nickel copper telluride NiCuTe in F-43m, (110) face, 4.1 Å thick layer; LDA; work function: 4.87 eV
vanadium selenide VSe2 in P-6m2, two-dimensional (2D) nanosheet, 1 ML; r²SCAN+SOC; electron affinity: 5.23 eV
Ba8CuGa2 in C2/m; r²SCAN+SOC; volume: 42.8 Å³/atom
intermetallic Co2NiAl3 in P3m1, (11-20) face, 4.0 Å thick layer; PBEsol+SOC; surface energy: 1.92 J/m2